Simulation summary

formula  case  method  remark  result
an isolated pair of neutral Si and Y atoms  lowest electronic state found, classical scattering by the repulsive part of the potential, Si striking Y at rest, by laboratory energy  scalar-relativistic r²SCAN  not checked against measurements  elastic stopping cross section at 132 eV 189 eV Å²; elastic stopping cross section at 395 eV 327 eV Å²; elastic stopping cross section at 1316 eV 516 eV Å²; elastic stopping cross section at 3948 eV 728 eV Å²
Sc-Ta co-doped m-HfO2 (P21/c), 3.12 cat% Sc and 3.12 cat% Ta  fully relaxed, single Hf30ScTaO64 SQS  HSE06 on r²SCAN+rVV10 geometries  not checked against measurements  calculated electronic band gap (counting any defect levels) 5.25 eV
AlH2⁺ + OH + 2e⁻ channel in electron ionization of gas-phase AlH2(OH)  -  PBE0-D3(BJ)//ωB97X-D3(BJ)  not checked against measurements  thermochemical threshold at 0 K 12.51 eV
SiBr2I2(ads) on TiSi2(021) (C49 structure, Si termination, a < c < b)  -  optB88-vdW//rev-vdW-DF2  the same calculation in rev-vdW-DF2 missed its lab check on binding energies; some starts fell apart, so it may be short-lived  harmonic ΔG_ads at 200 °C, 10 Pa 0.69 eV; harmonic ΔG_ads at 300 °C, 10 Pa 0.96 eV; harmonic ΔG_ads at 400 °C, 10 Pa 1.23 eV
Al substitution for Cu at the (112)[1-10] symmetric tilt GB in CuAl2 (θ phase)  Cu site at 0.2 Å from the GB plane, 1 antisite/0.83 nm²  DFT (r2SCAN)  not checked against measurements; the antisite atom relaxes over 1 Å off that site  energy of the segregated solute minus that of the solute on a substitutional site in bulk CuAl2 0.20 eV
amorphous 4:2:3 indium-gallium-zinc oxide  O atom (bonded to 3 In at 2.08 to 2.16 Å), non-defective cell, melt-quench realization 3  DFT (r2SCAN)  such values missed their lab check; a learned potential made the glass; the sign means little, as η is near 1  ¹⁷O quadrupolar coupling constant C_Q 3.70 MHz; EFG asymmetry parameter η 0.96
HfO2 on Si(001)  Hf atom (bonded to 5 O at 2.01 to 2.11 Å; 3.6 Å into the amorphous HfO2 from the interface) in a stack  PBEsol ΔSCF on HSE06 geometries  atoms' shifts narrowly missed their lab check; one small model of the interface; a final state kept from drawing electrons into an empty level; the frozen core made Hf's shifts 21% too large in test molecules  core-level shift (CLS) of Hf 4f from its mean binding energy at interior sites of the amorphous HfO2 0.35 eV; initial-state ΔBE(Hf 4f) vs. mean line in the a-HfO2 interior 0.37 eV; screening contribution to the Hf 4f binding energy shift relative to the average in the amorphous HfO2 interior -0.02 eV
dissociative electron attachment to gas-phase AlO(OH) yielding O⁻ and Al(OH)  -  CCSD(T)//ωB97X-D3(BJ)  not checked against measurements  thermochemical threshold at 0 K 2.96 eV
gaseous C3H3N2 (SMILES C1=C[N]N=C1)  -  ωB97M-V//ωB97X-D3(BJ)  not checked against measurements  adiabatic electron affinity (AEA) 2.88 eV
rock salt-type AlN:Ca,V (33.3% Ca, 16.7% V, relative to all cations)  fully relaxed, single Al24Ca16V8N48 SQS  r²SCAN+rVV10  -  volume per cation site 21.85 Å3
bixbyite diindium trioxide  N_O-Si_In associate, charge +3, spin 1/2, on the In site with 6 O at a mean 2.19 Å, about C1 symmetry, nucleus: N with 1 O at 1.36 Å and 1 Si at 1.79 Å, part of the defect and with the most spin  DD-PBE0 on HSE06 geometries  -  isotropic part of the nitrogen-14 hyperfine tensor 31.5 MHz; ¹⁴N anisotropic hyperfine constant b (A∥ = a + 2b) 37.2 MHz; ¹⁴N quadrupole coupling constant e²qQ/h -5.16 MHz; integrated spin magnetization in the atom's Voronoi volume 0.717 electrons
amorphous In-Ga-Zn oxide (In:Ga:Zn = 3:1:1)  O atom (bonded to 2 In and 1 Ga; 2.47 Å from the defect) at interstitial H (charge +1; as a hydroxyl; nearest metals Ga at 2.6 Å, In at 2.6 Å, In at 2.6 Å, In at 3.0 Å and Zn at 3.2 Å)  LAK on r²SCAN geometries  such values missed their lab check; a learned potential made the glass  ¹⁷O quadrupolar coupling constant C_Q 3.81 MHz